First-principles data

r²SCAN+rVV10 predicts that LaMg3As3 (space group R3m) has a density of 4.42 g/cm3, a formation energy with respect to competing phases of 24 meV atom⁻¹ and an atomization energy per atom of 3.75 eV/atom.